Simulation summary

Ga3AlSe4 (P3m1) by r2SCAN+rVV10 => crystal density 4.66 g/cm3, ΔE vs. competing phases 15 meV per atom, cohesion energy 3.67 eV/atom
Sr$_{2}$Ga$_{3}$Al (P$\bar{6}$m2) by r2SCAN => crystal density 4.34 g/cm3, ΔE vs. competing phases 3 meV per atom, cohesion energy 3.14 eV/atom, D(E$_{F}$) 0.41 per eV per atom
delafossite YCuO2 (R-3m) by r2SCAN+rVV10 => crystal density 5.05 g/cm3, ΔE vs. competing phases 36 meV per atom, cohesion energy 6.16 eV/atom
Sc$_{2}$CI$_{2}$ (R$\bar{3}$m) by optB86b-vdW => crystal density 5.16 g/cm3, ΔE vs. competing phases 25 meV per atom
NdRh2In7 (I4/mmm, No. 139) by r2SCAN => crystal density 8.36 g/cm3, ΔE vs. competing phases 35 meV per atom, D(E$_{F}$) 0.48 per eV per atom
SrAl$_{2}$O(BO$_{3}$)$_{2}$ (R$\bar{3}$c) by r2SCAN => crystal density 2.73 g/cm3, ΔE vs. competing phases 21 meV per atom, cohesion energy 6.50 eV/atom
PdAuCd$_{2}$ (Fm$\bar{3}$m) by PBE => crystal density 11.92 g/cm3, ΔE vs. competing phases 9 meV per atom, cohesion energy 2.35 eV/atom, D(E$_{F}$) 0.32 per eV per atom
Ta4Hg2C3 (P-3m1) by r2SCAN => crystal density 15.09 g/cm3, cohesion energy 6.64 eV/atom, D(E$_{F}$) 0.308 per eV per atom
Cd$_{2}$GeO$_{4}$ (Cmcm) by r2SCAN => crystal density 6.42 g/cm3, ΔE vs. competing phases 32 meV per atom, cohesion energy 4.02 eV/atom [measured: Cd2GeO4 (olivine, Pnma): density = 6.4 g/cm³ (direct density measurement)]
GaAcO$_{3}$ (R$\bar{3}$c) by r2SCAN => crystal density 9.30 g/cm3, cohesion energy 5.94 eV/atom
YAgSe$_{2}$ (P2$_{1}$2$_{1}$2$_{1}$) by r2SCAN => crystal density 5.91 g/cm3, ΔE vs. competing phases 10 meV per atom, cohesion energy 4.44 eV/atom [measured: density = 5.79 g/cm³ (orthorhombic, AgErSe2 type, X-ray density)]
OsRh$_{2}$Ir$_{2}$ (C2/m) by r2SCAN => crystal density 18.58 g/cm3, ΔE vs. competing phases 25 meV per atom, cohesion energy 6.65 eV/atom, D(E$_{F}$) 0.98 per eV per atom